Simulation summary

Within r2SCAN, cubic barium metatitanate [Pm-3m] is found to have a mass density of 6.059 g cm⁻³, an average nearest-neighbour interatomic distance of 2.165 Å, a unit-cell edge length a of 3.998 Å and an average Ba-site bond length (12 nearest neighbors) of 2.827 Å. In the lab, it shows a density of 6.017 g/cm³ (cubic, above 393 K) and a = 3.98 Å (perovskite (E2_1), indexed as cubic perovskite type).

trigonal ordered Si0.5Ge0.5 [P3m1] was studied in HSE06, where its mass density equals 3.913 g cm⁻³, its average nearest-neighbour interatomic distance equals 2.401 Å, its unit-cell edge length a equals 3.919 Å, its unit-cell edge length c equals 16.07 Å and its average Ge-site bond length (4 nearest neighbors) equals 2.403 Å.

orthorhombic carbon dioxide (CO2) [Cmce] was studied in r²SCAN+rVV10, where its mass density equals 1.808 g cm⁻³, its average nearest-neighbour interatomic distance equals 1.161 Å and its minimum distance from C to any other atom equals 1.161 Å. Measurements on CO2 (solid, Pa-3) find a density of 1564 kg/m³ (194.75 K, solid at sublimation point).

Within PBEsol, Ti2WAl2 [P4/mbm] is found to have a mass density of 7.060 g cm⁻³, an average nearest-neighbour interatomic distance of 2.547 Å, a unit-cell edge length a of 6.843 Å, a unit-cell edge length c of 3.351 Å and an average first-shell bond length around the Al site of 2.488 Å.

monoclinic ZnInI3 [C2/m] was studied in r²SCAN+rVV10, where its mass density equals 4.876 g cm⁻³, its average nearest-neighbour interatomic distance equals 2.736 Å, its unit-cell edge length a equals 13.01 Å, its b-axis lattice constant equals 10.44 Å, its unit-cell edge length c equals 5.625 Å and its lattice angle β of the conventional cell equals 90.26 degrees.

Fe2CoPdNi4 [P4/mmm] was studied in PBEsol, where its mass density equals 9.486 g cm⁻³, its average nearest-neighbour interatomic distance equals 2.475 Å, its unit-cell edge length a equals 3.545 Å, its unit-cell edge length c equals 7.129 Å and its average Co-site bond length (12 nearest neighbors) equals 2.479 Å.

trigonal PbSi5Ge6 [P3m1] was studied in r2SCAN, where its mass density equals 4.758 g cm⁻³, its average nearest-neighbour interatomic distance equals 2.430 Å, its unit-cell edge length a equals 3.976 Å, its unit-cell edge length c equals 19.97 Å and its average Pb-site bond length (4 nearest neighbors) equals 2.633 Å.

Within r2SCAN, AuHg2GaSe3S [Cm] is found to have a mass density of 7.472 g cm⁻³, an average nearest-neighbour interatomic distance of 2.443 Å, a unit-cell edge length a of 8.664 Å, a b-axis lattice constant of 8.293 Å, a unit-cell edge length c of 7.201 Å and a lattice angle β of the conventional cell of 126.4 degrees.

Within PBEsol, Co3Pb2Al [I4/mmm] is found to have a mass density of 11.38 g cm⁻³, an average nearest-neighbour interatomic distance of 2.616 Å, a unit-cell edge length a of 4.378 Å, a unit-cell edge length c of 18.84 Å and an average Pb-site bond length (8 nearest neighbors) of 2.734 Å.

hexagonal AuMn5 [P-62m] was studied in r2SCAN (remark: doubtful), where its mass density equals 8.391 g cm⁻³, its average nearest-neighbour interatomic distance equals 2.754 Å, its unit-cell edge length a equals 4.940 Å, its unit-cell edge length c equals 4.416 Å and its average Au-site bond length (12 nearest neighbors) equals 2.804 Å.

monoclinic NiPtGeSi [Pm] was studied in r2SCAN, where its mass density equals 10.39 g cm⁻³, its average nearest-neighbour interatomic distance equals 2.356 Å, its unit-cell edge length a equals 5.475 Å, its b-axis lattice constant equals 3.492 Å, its unit-cell edge length c equals 5.926 Å and its lattice angle β of the conventional cell equals 90.41 degrees.

trigonal Cu7Ag2 [P-31m] was studied in r2SCAN, where its mass density equals 9.479 g cm⁻³, its average nearest-neighbour interatomic distance equals 2.539 Å, its unit-cell edge length a equals 4.586 Å, its unit-cell edge length c equals 6.352 Å and its average Ag-site bond length (12 nearest neighbors) equals 2.662 Å.

Within r2SCAN, tetragonal Pb2Ag6Ca [P4/mmm] is found to have a mass density of 9.138 g cm⁻³, an average nearest-neighbour interatomic distance of 2.956 Å, a unit-cell edge length a of 4.182 Å, a unit-cell edge length c of 11.45 Å and an average Pb-site bond length (5 nearest neighbors) of 3.017 Å.

Within r2SCAN, GaNbO4 [P1] (P1 order with 59% unlike pairs) is found to have a mass density of 4.910 g cm⁻³, an average nearest-neighbour interatomic distance of 1.852 Å, a unit-cell edge length a of 6.640 Å, a b-axis lattice constant of 7.285 Å and a unit-cell edge length c of 7.831 Å.

Within PBEsol, Fe5S6 [P-31c] is found to have a mass density of 5.625 g cm⁻³, an average nearest-neighbour interatomic distance of 2.211 Å, a unit-cell edge length a of 5.711 Å, a unit-cell edge length c of 9.858 Å and an average Fe-site bond length (6 nearest neighbors) of 2.265 Å.

Within r2SCAN, Ir8Ag [I4/mmm] is found to have a mass density of 20.35 g cm⁻³, an average nearest-neighbour interatomic distance of 2.622 Å, a unit-cell edge length a of 10.03 Å, a unit-cell edge length c of 2.671 Å and an average Ir-site bond length (10 nearest neighbors) of 2.699 Å.